otherwise clean Si(001)-2×1 with rebonded SB steps, reaction H* + H* → H2(g) (recombinative desorption) at two neighbouring rebonded atoms at a step's foot (Si-H and Ge-H), 4.73 nm² cell; transition-state theory on HSE06-D3(BJ)//r2SCAN+rVV10 (remark: r2SCAN+rVV10 missed its lab check on barriers; a structure isn't fully relaxed; the steps were kept buckled, though a level form with spins is lower in some methods); decadic logarithm of the kinetic constant for passing over the barrier, k in s⁻¹, at 400 °C: 0.0; decadic logarithm of the kinetic constant for passing over the barrier, k in s⁻¹, at 600 °C: 3.1; decadic logarithm of the kinetic constant for passing over the barrier, k in s⁻¹, at 800 °C: 5.1; decadic logarithm of the kinetic constant for passing over the barrier, k in s⁻¹, at 1000 °C: 6.4